Calculated properties

CsN₂V (Fd3̄m) by r²SCAN → volume 18.0 Å³ per atom